First-principles data

With r2SCAN meta-GGA, we obtain for Nd2Zr3O9 (P-1) a D_calc of 6.29 g/cm3 and an energy above the convex hull of competing phases of 7 meV atom⁻¹.

Calculations on vanadium oxytrifluoride (No. 88) with r2SCAN meta-GGA yield a D_calc of 3.10 g/cm3, an energy above the convex hull of competing phases of -28 meV atom⁻¹ and an atomization energy per atom of 4.89 eV per atom. Experiment gives VOF3 (phase not stated) a density of 2.459 g/cm³ (293 K, pycnometry).

Calculations on Cs8Te (No. 87) with r2SCAN meta-GGA yield a D_calc of 2.16 g/cm3, an energy above the convex hull of competing phases of 49 meV atom⁻¹, an atomization energy per atom of 1.22 eV per atom and a Fermi-level density of states of 0.82 per eV per atom.

Calculations on Lu5In5Te8Se2 (R-3m) with r2SCAN meta-GGA yield a D_calc of 6.83 g/cm3 and an energy above the convex hull of competing phases of 52 meV atom⁻¹.

With r2SCAN meta-GGA, we obtain for rhombohedral BiAlO3 (R3c) a D_calc of 8.47 g/cm3, an energy above the convex hull of competing phases of 53 meV atom⁻¹ and an atomization energy per atom of 5.14 eV per atom. In experiments on it, the density is 8.201 g/cm³ (perovskite, from unit-cell volume).

With r2SCAN+rVV10, we obtain for CsCuHg5As4Te4Se8 (I-4) a D_calc of 6.35 g/cm3, an energy above the convex hull of competing phases of 12 meV atom⁻¹ and an atomization energy per atom of 2.55 eV per atom.

Calculations on ZnMn3O4 (I-42m) with r2SCAN+U yield a D_calc of 4.74 g/cm3 and an energy above the convex hull of competing phases of 17 meV atom⁻¹.

With r2SCAN+rVV10, we obtain for SrAlSiN3 (No. 9) a D_calc of 4.21 g/cm3, an energy above the convex hull of competing phases of 1 meV atom⁻¹ and an atomization energy per atom of 5.68 eV per atom. In experiments on SrAlSiN3 (orthorhombic, Cmc21), the density is 4.145 g/cm³ (calculated from X-ray cell).